Calculated properties

* low-cristobalite SiO$_{2}$(101) surface with 4.9 F per 100 Å², etch step (*O)2SiF2 + CF2(g) → (*O)SiF2-CF2-*O (CF2 inserting into the Si-O back bond; once the site has reacted with 1 HF), supercell cross-section 1.63 nm²: r²SCAN+rVV10 (remark: this method missed its lab check on barriers) forward barrier from the adsorbed state 0.49 eV, barrier height relative to the separated reactants 0.25 eV, reverse barrier 1.11 eV, overall forward barrier (maximum energy rise between any two states in reaction order) 0.49 eV
* (2×1)-reconstructed Si(100) carrying one H on every dimer atom, etch step (*Si)2(*SiH)SiF + HF(g) + HF(g) → (*Si)(*SiH)SiF2 + *SiH + HF(g) (HF breaking the Si-Si back bond, with a second HF as the proton's relay), 1.18 nm^2 surface supercell: ωB97M-V//r²SCAN+rVV10 with a CCSD(T) cluster correction (remark: r2SCAN+rVV10 missed its lab check on barriers) activation energy E$_{a}$, referenced to the adsorbed state 1.65 eV, TS energy relative to separated reactants 0.95 eV, activation energy of the reverse reaction, measured from an intermediate 2.02 eV
* dimerized Si$_{0.5}$Ge$_{0.5}$(100)-(2×1) with all dimer atoms singly capped by hydrogen, etch step (*Ge)2(*SiH)GeH + NF2(g) → (*Ge)2(*SiH)Ge• + NHF2(g) (NF2• taking H), supercell cross-section 1.22 nm²: HSE06-D3(BJ)//r²SCAN+rVV10 (remark: this method missed its lab check on barriers; one random arrangement of the alloy; semilocal DFT tends to lower or remove radicals' barriers) forward barrier from the adsorbed state 0.37 eV, barrier height relative to the separated reactants 0.26 eV, reverse barrier from the adsorbed products 0.64 eV, overall energy barrier (largest increase from any state to a subsequent one, including desorption) 0.37 eV